Computed values

compound; symmetry; system; theory; remark; result
disilicon dinitride oxide; Cmc21, No. 36; cleavage along the (010) plane, sinoite structure, axes c < b < a, cut between atomic planes 1.37 Å apart, N-terminated on both sides; HSE06 on r2SCAN geometries; not checked against measurements; relaxed work of separation W_sep in the 1×1 surface cell (both surfaces combined) 4.48 J/m²
molybdenum monophosphide; P-6m2, No. 187; cleavage along the (11-20) plane, WC-type structure, cut between atomic planes 1.62 Å apart, with Mo and P outermost on both sides, reconstructed in a cell of 3.18 × 11.21 Å; RPBE on rescaled r2SCAN geometries; "not checked against measurements; may be of another magnetic state; may depend on the slab's thickness"; work of cleavage into two relaxed surfaces with the energetically most favourable structure found at the r2SCAN level 4.08 J/m²